Simulation summary

r2SCAN meta-GGA gives Ba2N2O11Ti6 [Cm] an electron effective mass along [010] of 1.9 m0, an effective electron mass at 9° to the [101] direction of 6.1 m0 and an effective electron mass at 19° to the [10−1] direction of 16 m0.
r2SCAN+rVV10 predicts that Na5TaS4Br2 [Amm2] has an electron effective mass along [010] of 1.1 m0, an electron effective mass me* along the c direction of 1.2 m0 and an electron effective mass along a of 14 m0.
r2SCAN meta-GGA predicts that Li3NpS6V2 [C2/m] has an electron effective mass at 7° from the normal to the bc plane of 18 m0, an effective mass of electrons at an angle of 7° to the crystallographic c axis of 30 m0 and an electron effective mass along [010] of 36 m0.
r2SCAN+U gives Li5CoF8 [Cmmm] an electron effective mass me* along the c direction of 14 m0, an electron effective mass along a of 14 m0 and an electron effective mass along [010] of 25 m0.
r2SCAN+rVV10 gives C13H14N4S [Pc] an effective mass of electrons at an angle of 17° to the crystallographic c axis of 13 m0, an electron effective mass along [010] of 17 m0 and an electron effective mass at 17° from the normal to the bc plane of 26 m0.
r2SCAN+rVV10 predicts that AsCl6Fr [C2/c] has an electron effective mass at 5° from the normal to the bc plane of 1.1 m0, an electron effective mass along [010] of 2.4 m0 and an effective mass of electrons at an angle of 5° to the crystallographic c axis of 3.5 m0.
r2SCAN+U predicts that MgO6TaV2 [P1] has an effective electron mass at 17° to the [01−1] direction of 9.9 m0 and an effective mass of electrons at an angle of 17° to the crystallographic c axis of 28 m0.
r2SCAN meta-GGA predicts that Sm6IrO12 [R-3] has a me* in the ab plane of 26 m0 and an electron effective mass me* along the c direction of 32 m0.
r2SCAN+rVV10 predicts that C5H6ClN3O2 [P-1] has an effective mass of electrons at an angle of 36° to the crystallographic b axis of 2.3 m0, an electron effective mass at 35° from the normal to the bc plane of 8.4 m0 and an electron effective mass along a direction 5° from the reciprocal axis c* of 16 m0.
r2SCAN+rVV10 gives C16H20O3S [Cc] an electron effective mass me* at 2° from a of 1.6 m0 and an electron effective mass along a direction 2° from the reciprocal axis c* of 10 m0.
r2SCAN+rVV10 predicts that AsInRb [C2/m] has an electron effective mass along [010] of 0.17 m0, an effective electron mass at 3° to the [10−1] direction of 0.29 m0 and an effective electron mass at 23° to the [101] direction of 0.66 m0.
r2SCAN meta-GGA predicts that Mg2GeO4 [Imma] has an electron effective mass along [010] of 0.31 m0, an electron effective mass me* along the c direction of 0.35 m0 and an electron effective mass along a of 0.37 m0.
r2SCAN meta-GGA gives alpha-Zn2P2O7 [C2/c] an electron effective mass along [010] of 0.42 m0, an effective electron mass at 6° to the [10−1] direction of 0.43 m0 and an electron effective mass along a direction 29° from the reciprocal axis c* of 0.50 m0.
r2SCAN+U gives AlCoCu2O7Sr2 [Ima2] an electron effective mass me* along the c direction of 2.7 m0 and an electron effective mass along [010] of 2.8 m0.
r2SCAN meta-GGA predicts that EuH4N12P6 [Fmm2] has an electron effective mass me* along the c direction of 0.80 m0, an electron effective mass along [010] of 0.82 m0 and an electron effective mass along a of 1.1 m0.
r2SCAN+rVV10 gives KRbS3Sn [P-1] an effective electron mass at 12° to the [10−1] direction of 0.43 m0, an effective electron mass at 19° to the b* axis of 0.51 m0 and an effective electron mass at 9° to the [111] direction of 0.59 m0.
r2SCAN+U gives CoCuO7P2 [P1] an effective electron mass at 11° to the [01−1] direction of 4.9 m0 and an effective electron mass at 23° to the [111] direction of 16 m0.
r2SCAN+rVV10 predicts that CsH2RbSe2 [Pm] has an effective electron mass at 16° to the [10−1] direction of 0.34 m0, an electron effective mass along [010] of 0.35 m0 and an effective electron mass at 10° to the [101] direction of 0.49 m0.
r2SCAN meta-GGA gives Cd3PuO6 [R-3] a me* in the ab plane of 14 m0 and an electron effective mass me* along the c direction of 13 m0.
r2SCAN meta-GGA predicts that barium aluminosilicate [P-3m1] has a me* in the ab plane of 0.59 m0 and an electron effective mass me* along the c direction of 0.57 m0.
r2SCAN+U+rVV10 gives molybdenum(II) chloride [Cmce] an electron effective mass me* along the c direction of 19 m0 and an electron effective mass along [010] of 21 m0.
r2SCAN meta-GGA predicts that Bi2O5Te [P21/c] has an effective electron mass at 12° to the [10−1] direction of 1.8 m0, an electron effective mass along [010] of 2.7 m0 and an electron effective mass along a direction 22° from the reciprocal axis c* of 3.1 m0.
r2SCAN+rVV10 gives C7H5BrO3 [P-1] an effective mass of electrons at an angle of 19° to the crystallographic c axis of 1.9 m0, an effective mass of electrons at an angle of 12° to the crystallographic b axis of 4.2 m0 and an electron effective mass at 2° from the normal to the bc plane of 38 m0.
r2SCAN+U predicts that FeHLiO5S [P21/c] has an electron effective mass along [010] of 36 m0.